Calculated properties

Crystal & Case & Theory & Remark & Result \\
\hline
the gas-phase reaction Zn(C2H5)Br → Zn(C2H5) + Br & - & r2SCAN-D4//PBE0-D3(BJ) & not checked against measurements & ΔH_298K of reaction 394.7 kJ/mol \\
gas-phase reaction SiClF3 → SiF3 + Cl & - & ωB97M(2)//PBE0-D3(BJ) & - & ΔH_298K of reaction 489.2 kJ/mol \\
gas-phase reaction SiH3(hmds) → SiH2 + SiMe3(NHSiMe3) & hmds: bis(trimethylsilyl)amido & ωB97M-V//PBE0-D3(BJ) & not checked against measurements & ΔH_298K for the reaction 276.2 kJ/mol; ΔG$_{rxn}$ at 298 K and 1 bar 225 kJ/mol; ΔG$_{rxn}$ at 500 K and 1 bar 190 kJ/mol; ΔG$_{rxn}$ at 700 K and 1 bar 156 kJ/mol \\
gas-phase reaction Ru(EtCp)2 → Ru(cyclo[C(CH2)CHCHCHCH])(EtCp) + CH3 & - & r2SCAN+rVV10//PBE0-D3(BJ) & not checked against measurements & ΔH_298K of reaction 299.2 kJ/mol \\